Simulation summary

- LaAlSi (I41md), Ge substituting for Si, 1 in 10: PBEsol substitution energy -0.12 eV
- Sc2O2Se (#139), substitutional I impurity at the Se site, substitution level 1/5: AM05 (remark: doubtful: it includes the strain energy of another functional's geometry) substitution energy 1.09 eV
- ZrHf2CN2 (#156), substitutional B impurity at the C site, substitution level 1/4: PBEsol substitution energy 1.00 eV
- Ta2O5 (Cmmm), W substituting for Ta, 1 in 8: PBEsol substitution energy 3.09 eV
- monoclinic Ga2O3, substitutional N impurity at the O site (site 1 of 3), substitution level 1/18: SevenNet-0 (machine-learned potential) substitution energy 4.71 eV
- GeSi3C3Sn (#156), substitutional N impurity at the C site (next to 3 Si and 1 Sn), substitution level 1/12: PBE substitution energy 0.18 eV
- NbO (#221), substitutional N impurity at the O site, substitution level 1/12: PBEsol substitution energy 1.84 eV
- LiAsF6 (#148), substitutional Si impurity at the As site, substitution level 1/4: PBEsol (remark: doubtful: two programs disagree under PBEsol) substitution energy -2.27 eV
- ordered Ge1.5Si1.5N4 (#159), substitutional Al impurity at the Si site, substitution level 1/6: PBE+D3(BJ) (remark: doubtful: it includes the strain energy of another functional's geometry) substitution energy 1.46 eV
- ordered Mo0.5W0.5O3 (#99), substitutional vanadium impurity at the Mo site, substitution level 1/4: PBE substitution energy 0.70 eV
- Al12Mn (#204), substitutional Si impurity at the Al site, substitution level 1/24: PET-OMat-S (machine-learned potential) substitution energy 0.32 eV
- Ti2NBr (#187), substitutional C impurity at the N site, at a (0001) biaxial strain of -1% (ordered structure's axes), site fraction 1/9: PBEsol substitution energy 1.83 eV
- TaSiC2 (#115), substitutional N impurity at the C site, substitution level 1/16: MACE-MPA-0 (machine-learned potential) substitution energy -1.95 eV
- WSnO5 (#26), substitutional Nb impurity at the Sn site, substitution level 1/4: r2SCAN (remark: doubtful: it includes the strain energy of another functional's geometry) substitution energy -4.82 eV
- Co7Zr4Si6 (#229), substitutional Pt impurity at the Co site (6-fold site), substitution level 1/14: PET-OMat-S (machine-learned potential) substitution energy -1.12 eV
- TiSi4C5 (#160), substitutional Sb impurity at the Si site (site 2 of 4), substitution level 1/16: LDA (remark: doubtful: it includes the strain energy of another functional's geometry) substitution energy 3.47 eV
- ordered In0.2Al0.8Sb (#8), substitutional Sn impurity at the Al site (site 3 of 4), substitution level 1/12: PBEsol (remark: doubtful) substitution energy 0.83 eV
- Ti6C5N (#12), substitutional As impurity at the C site (site 1 of 3), substitution level 1/15: LDA substitution energy 2.60 eV
- ZnPbS2 (#166), substitutional Bi impurity at the Pb site, at a (0001) biaxial strain of -4.5% (ordered structure's axes), site fraction 1/8: PET-OMat-S (machine-learned potential) (remark: doubtful: it includes the strain energy of another functional's geometry) substitution energy 0.38 eV
- AcH2 (#225), substitutional F impurity at the H site, substitution level 1/32: PET-MAD-S 1.6 (machine-learned potential) substitution energy -5.00 eV
- InGaBAs3 (P3m1), Sn substituting for As (next to 3 B and 1 Ga), 1 in 12: r2SCAN substitution energy 0.19 eV
- GeC7 (#215), substitutional B impurity at the Ge site, substitution level 1/8: PET-OMat-S+D3(BJ) (machine-learned potential) substitution energy -4.21 eV
- Cu (Fm-3m), Zn substituting for Cu, 1 in 27: PET-OMAD-S (machine-learned potential) substitution energy -0.29 eV
- HgLa (#123), substitutional Zn impurity at the Hg site, (001)-oriented, in-plane biaxial strain of +3%, 1 of 16 sites doped: LDA (remark: doubtful: it includes the strain energy of another functional's geometry) substitution energy 0.73 eV
- MoWS2Se2 (#156), substitutional Nb impurity at the W site, substitution level 1/4: PBE+D3(BJ) substitution energy -0.82 eV
- NiFeB (#38), substitutional Pd impurity at the Ni site (site 2 of 3), substitution level 1/8: PET-OMat-S (machine-learned potential) substitution energy 0.76 eV
- Ti3CN2 (#164), substitutional Sn impurity at the Ti site (next to 3 C and 3 N), substitution level 1/12: PBE (remark: doubtful: it includes the strain energy of another functional's geometry) substitution energy 6.87 eV
- Ge3C (#164), substitutional As impurity at the Ge site (next to 4 Ge), substitution level 1/24: r2SCAN+D3(BJ) (remark: doubtful: it includes the strain energy of another functional's geometry) substitution energy 0.48 eV
- Mg6S5Se (#156), substitutional As impurity at the Se site, substitution level 1/4: PBE (remark: doubtful: it includes the strain energy of another functional's geometry) substitution energy 2.82 eV
- MoHf2SiC4 (#156), substitutional Ti impurity at the Hf site (site 1 of 2), substitution level 1/8: r2SCAN (remark: doubtful: it includes the strain energy of another functional's geometry) substitution energy 0.23 eV
- Zn2HgCdS4 (#156), substitutional Mn impurity at the Zn site (site 2 of 2), substitution level 1/8: r2SCAN+rVV10 (remark: doubtful: it includes the strain energy of another functional's geometry) substitution energy -0.33 eV
- CsHSO4 (P21/c), F substituting for O (site 3 of 4), 1 in 16: SevenNet-0 (machine-learned potential) substitution energy 0.42 eV